First-principles data

## β-Si3N4(0001) surface with 6.0 NH2 and 6.0 NH groups per nm², etch step (*N)2(*NH)SiF + HCl(g) → (*N)(*NH)SiClF + *NH (HCl breaking the Si-N back bond (to *N)), simulation cell with a 1.50 nm² cross-section parallel to the surface
HSE06-D3(BJ)//r2SCAN+rVV10 results
remark: r2SCAN+rVV10 missed its lab check on barriers; a higher saddle may lie on the way; the saddle covers only a later part of the step
activation energy from the adsorbed state: 2.70 eV
ΔETS (relative to the separated reactants): 1.57 eV